Calculated properties

Y2TeS [P63/mmc], (11-20) surface, 4.0 Å film; r2SCAN meta-GGA; mean distance to the nearest neighbour 2.734 Å; distance between the film's outermost nuclei 3.461 Å; shortest distance between two atoms 2.636 Å
YB4 [P4/mbm], (101) surface, 5.2 Å film; SevenNet-l3i5 (machine-learned potential); surface energy 2.01 J/m2